Computed values

Compound  Symmetry  Case  Method  E_vac − EF [eV]
ZrNiGe₂ (zirconium nickel germanide)  #129  (103) surface plane  DFT (r2SCAN)  4.4
Ti2ReB2  P4/mbm  (201) surface  DFT (r2SCAN)  4.5
Zr2Si  I4/mcm  (001) surface  DFT (r2SCAN)  4.2
Nb4MoSn2Si  I4/mcm  (001) surface  DFT (r2SCAN)  4.1
Ba₃Ge₅ (barium germanide)  #63  (221) surface plane  DFT-LDA  2.6
(011̄)-oriented intermetallic Mn₄Fe₃Ga₂ surface  #2  -  DFT (r2SCAN)  4.0
(001)-oriented C2 Hf4 O1 surface  #12  -  DFT (r2SCAN)  3.6
VAs (vanadium arsenide)  #194  (010) surface plane  r2SCAN+rVV10  5.1